Computed values

Task: estimate the r2SCAN result for Br3I3K2S (Fmm2).
Answer: onset of the high-absorption region (α ≥ 10/μm) 1.589 eV, reflectivity R(λ = 589 nm) 35.47 %, index of refraction n for 589 nm light 3.343, extinction coefficient κ (λ = 589 nm) 1.363, index of refraction n for 193 nm light 2.096 and extinction coefficient κ (λ = 193 nm) 0.262

Task: estimate the HSE06+D3 result for AsN9 (R-3).
Answer: calculated minimum direct band gap 4.632 eV and hole effective mass (harmonic mean over directions) 2.919 mₑ